Calculations on gaseous P(NH2)(NHtBu) (name: amido(tert-butylamido)phosphorus) with ωB97M-V//ωB97X-D3(BJ) (remark: not checked against measurements) yield an IP_ad of 5.45 eV.